Calculated properties

- Na2PH (space group Cmcm): r2SCAN V/N 20.1 Å3/atom
- cubic intermetallic ScPtCuSn (space group F$\bar{4}$3m): r2SCAN V/N 17.0 Å3/atom
- orthorhombic intermetallic Y$_{2}$CoPt (space group Amm2): r2SCAN V/N 21.9 Å3/atom
- ZrFe3Zn9 (space group C2/m): r2SCAN V/N 14.2 Å3/atom